Calculated properties

Q: What does DFT-PBE give for ordered CdTe₀.₂₅Se₀.₇₅ (space group P4̄3m)?
A: The density is 5.401 g/cm³, the mean distance to the nearest neighbour is 2.715 Å, the lattice constant a is 6.302 Å, the mean distance from Te to its 4 nearest neighbours is 2.820 Å and the mean distance from Se to its 4 nearest neighbours is 2.700 Å.

Task: estimate the DFT-PBEsol result for Na₃Li₃CdBr₈ (space group C2/m).
Answer: density 3.778 g/cm³, mean distance to the nearest neighbour 2.797 Å, lattice constant a 11.39 Å, lattice constant b 11.40 Å, lattice constant c 7.976 Å and β of the conventional cell 134.4 °

Task: estimate the DFT-PBEsol result for Na₂TaNbO₆ (space group R3).
Answer: density 5.805 g/cm³, mean distance to the nearest neighbour 2.021 Å, lattice constant a 5.494 Å, lattice constant c 13.65 Å and mean distance from Na to its 6 nearest neighbours 2.509 Å

Task: estimate the DFT-r2SCAN result for Th₂Cd (space group I4/mcm).
Answer: density 10.71 g/cm³, mean distance to the nearest neighbour 3.159 Å and mean distance from Cd to its 10 nearest neighbours 3.228 Å